Calculated properties

When a self-supporting (101)-cut sheet of tetragonal anatase (I41/amd) TiO2 made up of 4 layers of cations (2×1 cell, with 4 H2O taken up on each face per 39 Å² cell) is calculated with r²SCAN on r²SCAN+rVV10 geometries (remark: not checked against measurements; these methods wrongly put other TiO2 phases below rutile), the energy relative to the bulk rutile (P42/mnm) phase and free H2O at 0 K is -250.6 meV per cation and the energy of the crystal that it was cut from relative to the bulk rutile (P42/mnm) phase is -42.5 meV per cation.